According to PET-OMAD-S (machine-learned potential), matlockite-type BaFI(100) (thickness t = 11.5 Å) has a surface energy of 0.32 J/m².

At the DFT-PBEsol level, TiGa₂(001) (I4₁/amd, No. 141) (thickness t = 12.1 Å) shows a surface energy of 1.48 J/m².